With WC, we obtain for SrCa2Mg6N6 [P-31m] (remark: doubtful: it includes the strain energy of another functional's geometry) a ΔE_mix vs. P-3m1 SrMg2N2 and P-3m1 CaMg2N2 of 8.525 meV per atom.